Computed values

optB88-vdW predicts that GeSi5 (space group P3m1) (+2.25% biaxial strain in the (0001) plane) has an energy relative to the unstrained cell of 12.81 meV/atom and a mean in-plane stress, positive in tension of 4.180 GPa.

SevenNet-0 (machine-learned potential) predicts that Pt3NiSi4 (space group Cmc21) (-3% biaxial strain in the (001) plane) has an energy relative to the unstrained cell of 12.66 meV/atom and a mean in-plane stress, positive in tension of -4.712 GPa.